Calculated properties

[PBEsol] ZrSeTe, Y-for-Zr substitution (Y_Zr) in a sheet, with 14.3% yttrium: electronic DOS in a window of about ±0.4 eV centered on the Fermi energy = 0.196 states/eV per atom
[PBE] TiTaNbC3 (space group #107), neutral C-site vacancy (V_C) (next to 1 Nb, 1 Ta and 4 Ti), 30-atom host supercell: electronic DOS in a window of about ±0.4 eV centered on the Fermi energy = 0.341 states/eV per atom
[WC] Pd (remark: doubtful): electronic DOS in a window of about ±0.4 eV centered on the Fermi energy = 1.644 states/eV per atom
[r2SCAN+D3(BJ)-ATM] HfZr2Ti2N5 (space group Cm), B substituting for N (next to 1 Hf, 1 Ti and 4 Zr), 1 in 15: electronic DOS in a window of about ±0.4 eV centered on the Fermi energy = 0.356 states/eV per atom